Computed values

| Formula | Theory | Shortest bond from adsorbate C to surface Ni [Å] | Longest C-H bond length within the adsorbate [Å] | Longest C-C bond length within the adsorbate [Å] |
|---|---|---|---|---|
| CH3CHCH2 adsorbed on Ni(111) | rev-vdW-DF2 | 1.99 | 1.13 | 1.51 |